PBE gives Bi₂FeLaO₆ (#146) (remark: doubtful: it includes the strain energy of another functional's geometry) a formation energy of -1.7 eV atom⁻¹.

PET-OMat-S (machine-learned potential) gives AsBrCu₂ (#156) a C44 of 8.76 GPa, a νH of 0.408, a longitudinal sound velocity vl (polycrystalline) of 3.402 km/s, a polycrystalline shear wave velocity of 1.341 km/s and a Debye temperature from elastic constants of 163.9 K.

PBE+U predicts that LiMn₃NaO₆ (#5) (+3% [100] uniaxial strain) has a highest spin magnetic moment among all atomic sites of 3.811 μB.

PBE gives CaO₄S (#216) (+1% [111] uniaxial strain) an electron band mass of 0.70 m_0.

PET-MAD-S 1.6 (machine-learned potential) gives AlGeTi₃ (#221) a shear modulus (VRH average) of 28.83 GPa, a VRH-averaged elastic modulus E of 78.41 GPa, a C11 of 254.5 GPa, a C12 of 12.58 GPa, a C44 of 4.17 GPa and a νH of 0.360.

PBEsol gives Co₂Ni₃Si₁₀ (#71) a distance from Si to its farthest first-shell neighbor of 2.713 Å.

r²SCAN gives B20 GeRu (#198) (under an applied pressure of 1.5 GPa) an atomic volume of 14 Å³/atom.

PBE predicts that BaCaO₆Ru₂ (#44) (same cell size and shape as BaSrRu₂O₆) has a ⟨dNN⟩ of 2.125 Å and a mean Ca-site bond distance (CN = 12) of 2.842 Å.